Simulation summary

| Formula | System | Functional | Remark | Initial-state contribution to the Zn 1s binding energy shift from the average over Zn atoms in the defect-free film [eV] | Initial-state Zn 1s core-level binding energy shift relative to the same atom in the defect-free structure [eV] |
|---|---|---|---|---|---|
| InGaZnO4 with an amorphous structure | Zn atom (bonded to 4 O; 2.07 Å from the defect) at an O vacancy (charge +2; the missing O was bonded to 1 Ga and 3 Zn; nearest metals Zn at 2.1 Å, Zn at 2.1 Å, Ga at 2.1 Å, Zn at 2.3 Å and Ga at 3.1 Å) | DFT (r2SCAN) | not checked against measurements; a learned potential made the glass; without the cell's charged background, about 0.2 eV higher per unit of positive charge; with the core hole its sign may differ | -0.24 | 0.17 |